Q: What does vdW-DF-C09 give for MgZnTe2 [Pmc2_1] ((100) in-plane biaxial strain of +1.2%)?
A: The strain energy is 1.970 meV atom⁻¹ and the mean in-plane stress σ∥ (positive = tensile) is 0.836 GPa.

Q: What does MACE-MPA-0 (machine-learned potential) give for Sn2Si7C [R3m] ((0001) in-plane biaxial strain of +0.75%)?
A: The strain energy is 1.034 meV atom⁻¹ and the mean in-plane stress σ∥ (positive = tensile) is 1.041 GPa.

Task: estimate the PBEsol result for tetragonal SrC2 ((001) in-plane biaxial strain of -3%).
Answer: strain energy 14.65 meV atom⁻¹ and mean in-plane stress σ∥ (positive = tensile) -4.367 GPa

Q: What does r²SCAN+D3(BJ) give for InAlPAs [Pmm2] (under uniaxial strain of -1.5% in the [001] direction)?
A: The strain energy is 1.103 meV atom⁻¹ and the stress along the uniaxial loading direction (positive for tension) is -0.967 GPa.

Task: estimate the SevenNet-0 (machine-learned potential) result for awaruite (Ni3Fe) (under uniaxial strain of -1% in the [110] direction).
Answer: strain energy 0.492 meV atom⁻¹ and stress along the uniaxial loading direction (positive for tension) -1.475 GPa

Q: What does PET-MAD-S 1.6 (machine-learned potential) give for GaAl2As3 [P3m1] ((10-10) in-plane biaxial strain of -1%)?
A: The strain energy is 1.889 meV atom⁻¹ and the mean in-plane stress σ∥ (positive = tensile) is -1.378 GPa.

Task: estimate the optB88-vdW result for Ba2GaNbO6 [Fm-3m] ((111) in-plane biaxial strain of +1.5%).
Answer: strain energy 6.250 meV atom⁻¹ and mean in-plane stress σ∥ (positive = tensile) 4.802 GPa

Task: estimate the PBEsol result for B2AsSb [P-4m2] (uniaxial ε_[001] = -2.25%, ε⊥ = 0).
Answer: strain energy 5.881 meV atom⁻¹ and stress along the uniaxial loading direction (positive for tension) -5.319 GPa

Q: What does mBEEF give for PbTi2SnO6 [Amm2] (under biaxial strain of +3.6% in the (001) plane, other dimensions fixed)?
A: The strain energy is 24.95 meV atom⁻¹ and the mean in-plane stress σ∥ (positive = tensile) is 7.878 GPa.

Task: estimate the MACE-MPA-0+D3(BJ) (machine-learned potential) result for chalcopyrite ZnSiP2 [I-42d] (+1.5% biaxial strain in the (001) plane, other dimensions held).
Answer: strain energy 5.772 meV atom⁻¹ and mean in-plane stress σ∥ (positive = tensile) 3.137 GPa

Task: estimate the r²SCAN+rVV10 result for GeSb2Te4 [R3m] (under biaxial strain of +2% in the (0001) plane, other dimensions fixed).
Answer: strain energy 7.224 meV atom⁻¹ and mean in-plane stress σ∥ (positive = tensile) 1.756 GPa

Task: estimate the GFN1-xTB (tight binding) result for Al4PAs3 [P-4m2] (+3% biaxial strain in the (001) plane, other dimensions held).
Answer: strain energy 16.50 meV atom⁻¹ and mean in-plane stress σ∥ (positive = tensile) 3.798 GPa

Task: estimate the PET-OMAD-S (machine-learned potential) result for MgAl2Se4 [I-42m] (under biaxial strain of +3% in the (001) plane, other dimensions fixed).
Answer: strain energy 13.05 meV atom⁻¹ and mean in-plane stress σ∥ (positive = tensile) 2.656 GPa

Task: estimate the rev-vdW-DF2 result for γ-InSe [R3m] (-2% biaxial strain in the (0001) plane).
Answer: strain energy 5.689 meV atom⁻¹ and mean in-plane stress σ∥ (positive = tensile) -1.560 GPa

Task: estimate the mBEEF result for InGaAl2N4 [I-42m] ((001) in-plane biaxial strain of +1.2%).
Answer: strain energy 2.954 meV atom⁻¹ and mean in-plane stress σ∥ (positive = tensile) 3.606 GPa

Q: What does PET-OMAD-S (machine-learned potential) give for In5P2As2Sb [Cm] (under uniaxial strain of -0.8% in the [100] direction)?
A: The strain energy is 0.414 meV atom⁻¹ and the stress along the uniaxial loading direction (positive for tension) is -0.619 GPa.

Task: estimate the rev-vdW-DF2 result for antifluorite Li2Te [Fm-3m] (-0.5% biaxial strain in the (001) plane).
Answer: strain energy 0.202 meV atom⁻¹ and mean in-plane stress σ∥ (positive = tensile) -0.286 GPa

Task: estimate the SCAN+rVV10 result for BiSeO [I4/mmm] (-1% uniaxial strain along [001]).
Answer: strain energy 0.723 meV atom⁻¹ and stress along the uniaxial loading direction (positive for tension) -1.012 GPa

Q: What does PET-OMAD-S+D3(BJ) (machine-learned potential) give for Ca2CdIBr5 [Cm] (uniaxial ε_[010] = +2.4%, ε⊥ = 0)?
A: The strain energy is 2.350 meV atom⁻¹ and the stress along the uniaxial loading direction (positive for tension) is 1.026 GPa.

Task: estimate the HSE06 result for MnPt8 [I4/mmm] (strained +2.25% in shear between [100] and [001]) (remark: doubtful).
Answer: strain energy 2.973 meV atom⁻¹ and shear stress 2.782 GPa

Q: What does r²SCAN+D3(BJ)-ATM give for SrAgSCl [P4/nmm] (uniaxial ε_[001] = +2.4%, ε⊥ = 0)?
A: The strain energy is 2.591 meV atom⁻¹ and the stress along the uniaxial loading direction (positive for tension) is 1.498 GPa.

Task: estimate the r²SCAN+D3(BJ)-ATM result for BeO2 [Pa-3] ((001) in-plane biaxial strain of +1%).
Answer: strain energy 1.485 meV atom⁻¹ and mean in-plane stress σ∥ (positive = tensile) 3.586 GPa

Task: estimate the PBEsol result for Ca3SiO [Imma] ((001) in-plane biaxial strain of -2%).
Answer: strain energy 7.621 meV atom⁻¹ and mean in-plane stress σ∥ (positive = tensile) -3.105 GPa

Task: estimate the MACE-MPA-0 (machine-learned potential) result for ZrTi3Si4 [Cm] (under uniaxial strain of +2% in the [100] direction).
Answer: strain energy 2.719 meV atom⁻¹ and stress along the uniaxial loading direction (positive for tension) 2.805 GPa

Q: What does PBEsol give for Li2MgBr4 [Cmmm] (strained +2.25% in shear between [100] and [001])?
A: The strain energy is 0.421 meV atom⁻¹ and the shear stress is 0.260 GPa.

Q: What does MEAM (force field) give for CoPt3 [Pm-3m] (strained +2.4% in shear between [110] and [001])?
A: The strain energy is 2.401 meV atom⁻¹ and the shear stress is 2.236 GPa.

Task: estimate the PBEsol result for ThTeF2 [Pmmn] (under uniaxial strain of -2.4% in the [001] direction).
Answer: strain energy 2.587 meV atom⁻¹ and stress along the uniaxial loading direction (positive for tension) -1.828 GPa

Task: estimate the PET-OMat-S (machine-learned potential) result for HfFe5 [F-43m] (under uniaxial strain of +3.6% in the [110] direction).
Answer: strain energy 9.058 meV atom⁻¹ and stress along the uniaxial loading direction (positive for tension) 6.200 GPa

Task: estimate the PET-OMAD-S (machine-learned potential) result for half-Heusler HfPtGe ((111) in-plane biaxial strain of +2.4%).
Answer: strain energy 18.04 meV atom⁻¹ and mean in-plane stress σ∥ (positive = tensile) 6.179 GPa

Q: What does PBEsol give for B1 SrO (under uniaxial strain of +1% in the [110] direction)?
A: The strain energy is 0.714 meV atom⁻¹ and the stress along the uniaxial loading direction (positive for tension) is 1.411 GPa.

Task: estimate the r²SCAN result for cristobalite-type PNO [I2_12_12_1] (under uniaxial strain of +1.6% in the [100] direction).
Answer: strain energy 0.987 meV atom⁻¹ and stress along the uniaxial loading direction (positive for tension) 1.609 GPa

Task: estimate the rVV10 result for Rb2ZrCl6 [R-3] (+3.6% biaxial strain in the (11-20) plane, other dimensions held).
Answer: strain energy 8.654 meV atom⁻¹ and mean in-plane stress σ∥ (positive = tensile) 1.198 GPa